| Crystal | Symmetry | Case | Functional | Remark | Maximum zone-center phonon frequency (no LO-TO splitting) [cm⁻¹] |
|---|---|---|---|---|---|
| Al2Ga2O8Si | C2/m | - | MACE-MPA-0+D3(BJ) (machine-learned potential) | without LO-TO splitting | 901 |
| 2H graphite (C) | - | sheet, 3L | rev-vdW-DF2 | without LO-TO splitting | 1566 |
| S4SnZr | P2/m | - | PBE+D3(BJ) | without LO-TO splitting | 329 |
| C2SiTa | P6_3mc | - | PBE | without LO-TO splitting | 715 |
| NaSSbSe | R3m | - | PBE | without LO-TO splitting | 225 |
| AuCuSn2 | P-3m1 | - | PET-OMat-S (machine-learned potential) | without LO-TO splitting | 201 |
| CoPdNi | I4mm | - | PET-OMat-S (machine-learned potential) | without LO-TO splitting | 258 |
| GeNiRuSi | P2_1 | - | PBE | without LO-TO splitting | 364 |
| NiSSe | P2_1/c | - | PET-OMat-S (machine-learned potential) | without LO-TO splitting | 371 |
| ordered AlP0.75As0.25 | Cm | - | PBEsol | without LO-TO splitting | 430 |
| PdSi2Ti | P2_1/m | - | PBE | without LO-TO splitting | 437 |
| TaNbN2 | P-6m2 | - | PET-OMAD-S (machine-learned potential) | without LO-TO splitting | 663 |
| ordered In0.75Ga0.25Te0.5Se0.5 | Cm | - | LDA | without LO-TO splitting | 250 |
| ordered LiAgCl1.5Br0.5 | R3m | - | PET-OMat-S (machine-learned potential) | without LO-TO splitting | 330 |
| BrPTi | Pmmn | - | PBE+D3(BJ) | without LO-TO splitting | 372 |
| GeSi3Sn2 | Imm2 | - | PET-OMat-S (machine-learned potential) | without LO-TO splitting | 425 |